Computed values

formula  space group  system  method  remark  result
Ga4GeSb2Te  No. 121  Sn dopant on a Sb site (Sn(Sb)), 1 in 10  PET-MAD-S 1.6+D3(BJ) (machine-learned potential)  -  substitutional energy 0.76 eV
CaSb2F12  -  neutral vacancy on the F sublattice (V(F)) (site 1 of 6) in a sheet, 30-atom cell  SOGGA  -  M_tot per cell 1 Bohr magnetons; highest spin magnetic moment among all atomic sites 0.281 Bohr magnetons
Na2PdCl6  R-3  -  rVV10  doubtful  hole eff. mass (directional harmonic avg.) 1.306 m0
AuSnSbTe3 (010) surface  No. 11  4.3 Å film  HSE  -  theoretical Eg 1.25 eV